First-principles data

## gaseous CF3CHFCHF2, name: 1,1,1,2,3,3-hexafluoropropane
PBE0-D3(BJ)//ωB97X-D3(BJ) results
remark: not checked against measurements
adiabatic electron affinity (the anion is much stretched): 0.10 eV
anion vertical detachment energy (the anion is much stretched): 3.29 eV

## gaseous Nb(OEt)3, name: triethoxoniobium
B2GP-PLYP-D3(BJ)//ωB97X-D3(BJ) results
remark: not checked against measurements; spin-contaminated; the ion is at best metastable
adiabatic electron affinity: -0.16 eV
anion vertical detachment energy: 0.27 eV

## gaseous SnMe3(NHtBu), name: (tert-butylamido)trimethyltin
B2GP-PLYP-D3(BJ)//ωB97X-D3(BJ) results
remark: not checked against measurements; the ion is at best metastable
adiabatic electron affinity: -0.57 eV
anion vertical detachment energy: 0.83 eV

## gaseous Si(nPr)Cl2, name: dichloro(propyl)silicon
r²SCAN-D4//ωB97X-D3(BJ) results
remark: this method's mean absolute error is over its lab check's limit
adiabatic electron affinity: 1.99 eV

## gaseous HfEt(NMe2)2, name: bis(dimethylamido)(ethyl)hafnium
PBE0-D3(BJ)//ωB97X-D3(BJ) results
remark: not checked against measurements; more diffuse functions might bind the anion more
adiabatic electron affinity: 0.16 eV
anion vertical detachment energy: 0.17 eV

## gaseous GaH(NH3), name: amminehydridogallium
PBE0-D3(BJ)//ωB97X-D3(BJ) results
remark: not checked against measurements; the ion is at best metastable; a dipole-bound anion wouldn't show in this basis
adiabatic electron affinity (the anion is in loosely held pieces): 0.00 eV

## gaseous SbH(NH2), name: amidohydridoantimony
ωB97M-V//ωB97X-D3(BJ) results
remark: not checked against measurements
adiabatic electron affinity: 1.04 eV

## gaseous GaHMe2, name: hydridodimethylgallium
ωB97M-V//ωB97X-D3(BJ) results
remark: not checked against measurements; the ion is at best metastable
adiabatic electron affinity: -0.10 eV
anion vertical detachment energy: 0.61 eV